First-principles data

## TiN(111) fully covered by F atoms sitting where the next N layer would be, reaction F* + H2 → H* + HF, 0.93 nm² cell, gas at 10 Pa
transition-state theory on r2SCAN+rVV10 results
remark: this method missed its lab check on barriers
log10(net TOF / s⁻¹) at 150 °C, without competing reactions: -18.8
log10(net TOF / s⁻¹) at 250 °C, without competing reactions: -14.8
log10(net TOF / s⁻¹) at 350 °C, without competing reactions: -12.0
log10(net TOF / s⁻¹) at 450 °C, without competing reactions: -10.0

## bixbyite In2O3, Cu on the In site, on the In site with 6 O neighbours at a mean 2.18 Å, net spin 3 μB at charge +1 and 2 μB at charge 0
HISS results
remark: the spin is unsure; the carrier changes its orbital on the way; the host also self-traps holes; such barriers missed their lab check, and real ones can be far lower
Marcus activation energy for hole capture by the defect in charge state 0: 0.02 eV

## CsCl-type RhAl
PBEsol + Boltzmann transport results
remark: the same calculation in r2SCAN missed its lab check
λ_mfp at 295 K, from ρλ/ρe-ph: 40.0 nm
current-weighted average mean free path of electrons at 295 K: 57.2 nm

## freestanding (011)-oriented Hf0.5Zr0.5O2 thin film 8 cation layers thick, cut from the ferroelectric orthorhombic Pca2_1 phase, polar axis c, Hf and Zr in alternate planes, with 1 × (O replaced by N on the positive face and H⁺ added on the negative face) per 37 Å² cell
r2SCAN+rVV10 results
remark: not checked against measurements
effective coordination number in cation layer 1, counted from the positively polarized surface: 5.3
effective coordination number in cation layer 2, counted from the positively polarized surface: 6.6
effective coordination number in cation layer 3, counted from the positively polarized surface: 6.8
effective coordination number in cation layer 4, counted from the positively polarized surface: 6.7
effective coordination number in cation layer 5, counted from the positively polarized surface: 6.7
effective coordination number in cation layer 6, counted from the positively polarized surface: 6.7

## low-density amorphous structure of InGaZnO4 at 5.53 grams per cubic centimetre, O atom (bonded to 1 Ga and 2 Zn at 1.81 to 1.95 Å), defect-free, quenched sample 3
DFT (r2SCAN) results
remark: such values missed their lab check; a learned potential made the glass
C_Q(¹⁷O): 5.04 MHz
η (EFG): 0.44

## reaction InOI(g) + e⁻ → InI⁻(g) + O(g)
CCSD(T)//ωB97X-D3(BJ) results
remark: not checked against measurements
0 K thermochemical threshold energy: 1.73 eV

## monoclinic HfO2 (P21/c) alloyed with Ti at 3.12% of the metal sites, stress-free, one quasi-random Hf31TiO64 cell
DFT (PBEsol) results
mean static k value at fixed strain: 18.9
ε_min^S (static, smallest principal value): 15.3
middle principal static relative permittivity at fixed strain: 19.5
maximum principal static dielectric constant, strain-clamped: 21.8

## gas-phase reaction HfCp2Me2 + NH3 → HfCpMe2(NH2) + CpH
transition-state theory on ωB97M(2)//PBE0-D3(BJ) results
remark: not checked against measurements; the barrier from the reactants' complex may be much higher
log10 of the effective first-order rate constant in s⁻¹ for 100 Pa of coreactant at 200 °C: -14.5
log10 of the effective first-order rate constant in s⁻¹ for 100 Pa of coreactant at 300 °C: -11.5
log10 of the effective first-order rate constant in s⁻¹ for 100 Pa of coreactant at 400 °C: -9.3